formula; symmetry; theory; bulk modulus K [GPa]
CoVO4; Cmcm; DFT (r2SCAN); 123
Mg4HfTi3N8; C2/m; r²SCAN+rVV10; 214
V14N15; P-6m2; DFT (r2SCAN); 349
CsPd4Ga3; P4/mmm; r²SCAN+rVV10; 46